{"compound": "Si3N4 (trisilicon tetranitride)", "system": "recoiling N atom, β-Si3N4 structure, on a threefold axis, bonded to 3 Si, 182-atom cell at 0 K, kicked along [0.03 -0.27 0.24 1], 41° from pointing at a bonded neighbour, on a line that passes 0.9 Å from the N atom 2.7 Å ahead", "method": "r²SCAN molecular dynamics", "remark": "not checked against measurements; from the kinematics of one head-on collision with a free atom", "minimum H ion energy to give the threshold recoil (for any lasting damage) [eV]": 65.5, "minimum He ion energy to give the threshold recoil (for any lasting damage) [eV]": 23.7, "minimum B ion energy to give the threshold recoil (for any lasting damage) [eV]": 16.7, "minimum F ion energy to give the threshold recoil (for any lasting damage) [eV]": 16.8, "minimum Ar ion energy to give the threshold recoil (for any lasting damage) [eV]": 21.3, "minimum As ion energy to give the threshold recoil (for any lasting damage) [eV]": 30.9}
{"compound": "MgO (magnesium monoxide)", "space_group": "Fm-3m", "system": "recoiling O atom, bonded to 6 Mg, 184-atom cell at 0 K, kicked along [0.2 -0.44 1], 26° from pointing at a bonded neighbour, on a line that passes 0.8 Å from the Mg atom 4.6 Å ahead", "method": "r²SCAN molecular dynamics", "remark": "this method missed its lab check in oxides; from the kinematics of one head-on collision with a free atom", "minimum H ion energy to give the threshold recoil (for any lasting damage) [eV]": 184, "minimum He ion energy to give the threshold recoil (for any lasting damage) [eV]": 64.0, "minimum B ion energy to give the threshold recoil (for any lasting damage) [eV]": 42.6, "minimum F ion energy to give the threshold recoil (for any lasting damage) [eV]": 41.3, "minimum Ar ion energy to give the threshold recoil (for any lasting damage) [eV]": 50.2, "minimum As ion energy to give the threshold recoil (for any lasting damage) [eV]": 70.7}